First-principles data

Formula, Symmetry, Case, Theory, Remark, Result
Al substituting for Si at the Σ5 (210)[001] symmetric tilt grain boundary in fluorite NiSi2, -, one solute atom per 1.30 nm², DFT (PBEsol), not checked against measurements, "E_seg,min (from a substitutional site in bulk NiSi2, negative if bound) 0.03 eV"
α-cristobalite SiO2(101) with 4.9 single silanols per nm², -, "band of the Si-O stretch of O bonded to Hf and Si (mixed with the Hf-O stretch of O bonded to Hf and Si; one mode per cell) at the reacting site before the step O-HfCl3* + NH3 → O-HfCl2(NH2)* + HCl (earlier: HfCl4 binds at O-H and loses Cl as HCl), 1.6 nm² cell", DFT (PBEsol), such values missed their lab check in r2SCAN+rVV10, harmonic vibrational frequency 1008 1/cm
the gas-phase ligand exchange CuCl + Si2H6 → CuH + SiH3SiH2Cl, -, -, ωB97X-D3(BJ), -, "Cu–H internuclear separation for the new bond in the first-listed product 1.49 angstrom; first-product Mayer bond order for the newly created Cu–H bond 1.02; Hirshfeld partial charge on the Cu atom of the first product 0.20 e; length of the new silicon–chlorine bond in the second reaction product 2.06 angstrom; Si-Cl Mayer BO (bond formed, product 2) 1.11; Hirshfeld charge q(Si) at the reaction site of product 2 0.25 e"
Mo(CH3)Cl2(a) → MoCl2(a) + CH3(a) on the molybdenum (110) surface, -, -, optB88-vdW//rev-vdW-DF2, this method puts whole depositions too far uphill, ΔrE for separately adsorbed species -0.80 eV
CoAl, Pm-3m, "interstitial C, p(CH4) = p(H2) = 1 bar, assuming no compound formation", r2SCAN+rVV10 on rescaled r2SCAN geometries, "not checked against measurements; run without spin, though r2SCAN would give the crystal moments", log10 of the carbon solubility (atoms per host atom) at 100 °C -57.5; log10 of the carbon solubility (atoms per host atom) at 400 °C -29.5; log10 of the carbon solubility (atoms per host atom) at 800 °C -16.3
diamond cubic Si, Fd-3m, "Ge on Si's site next to interstitial F, charge +1, atom: Si with 1 F at 1.75 Å, 2 Si at 2.32 Å and 1 Ge at 2.36 Å, 1.7 Å from the defect", r2SCAN ΔSCF, such values missed their lab check; one k-point can split like atoms by about 0.3 eV; the frozen core may make Si's shifts 10 to 20% too large, ΔEB(Si 2p) relative to the perfect crystal 1.61 eV; initial-state contribution to the Si 2p core-level shift relative to the perfect crystal 1.49 eV; core-hole screening component of the silicon 2p XPS chemical shift vs. the defect-free crystal 0.12 eV
wurtzite Ga0.75Sc0.25N containing 4.17 at.% gadolinium relative to total cations, -, "zero external stress, random alloy modelled by one Ga34Sc12Gd2N48 SQS", DFT (PBEsol), not checked against measurements, a-axis length 3.298 angstrom; cell length c 5.209 angstrom
"HBr-treated amorphous HfO2 (bare before treatment, 7.5 HBr/nm² adsorbed)", -, "removal of one surface atom as HfBr4(g), lateral cell area of 1.20 nm²", rev-vdW-DF2//r2SCAN+rVV10, "not checked against measurements; a rebuilt layer, which a real surface needn't reach; an upper bound; one patch of a glass that a learned potential made", "energy cost of removal at the easiest site found, with any ligands abstracted from the surface 1.85 eV"
"reactant-side complex (HfI4 + Si(OH)(OSiH3)3 → Hf(OH)I3 + SiI(OSiH3)3, gas phase)", -, singlet; second reactant: a molecular model of a lone silanol; surface modeled: silica, ωB97M-V//ωB97X-D3(BJ), not checked against measurements, enthalpy relative to the separated reactants at 298 K -89.6 kJ/mol
a-GaZnO (Ga:Zn = 1:1), -, "Ga atom (neighbours O at 1.87, 1.89, 1.91, 1.96 and 2.14 Å; nearest metal Zn at 2.78 Å; 4.55 Å from the defect) at an O vacancy (charge +1; the missing O was bonded to 1 Ga and 3 Zn; nearest metals Ga at 1.9 Å, Zn at 2.5 Å, Zn at 2.6 Å, Zn at 2.7 Å and Ga at 3.6 Å)", LAK on r2SCAN geometries, a learned potential made the glass; this form is never the stable one in HSE06, Ns↑ − Ns↓ in the atom's PAW sphere 0.004 electrons; atomic p spin population (PAW sphere) 0.004 electrons; d-orbital spin population in the atom's PAW sphere 0.002 electrons
amorphous form of InGaZnO4, -, "O atom (bonded to 1 In and 2 Ga; 3.26 Å from the defect) at interstitial H (charge +1; as a hydroxyl; nearest metals Ga at 2.5 Å, In at 2.6 Å, In at 2.8 Å, Zn at 2.8 Å and Ga at 2.8 Å)", HSE06 on r2SCAN geometries, such values missed their lab check; a learned potential made the glass, ¹⁷O quadrupole coupling constant (C_Q) -3.60 MHz
a-GaZnO (Ga:Zn = 1:2), -, "O atom (bonded to 2 Ga and 1 Zn; 2.60 Å from the defect) at interstitial H (charge -1; as H on metal; nearest metals Zn at 1.7 Å, Zn at 1.7 Å, Zn at 2.6 Å, Ga at 2.6 Å and Zn at 3.4 Å)", r2SCAN meta-GGA, "not checked against measurements; a learned potential made the glass; usually not the lowest form at this charge; without the cell's charged background, about 0.2 eV higher per unit of positive charge; with the core hole its sign may differ", initial-state contribution to the O 1s binding energy shift from the average over O atoms in the defect-free film 0.27 eV; initial-state O 1s core-level binding energy shift relative to the same atom in the defect-free structure -0.24 eV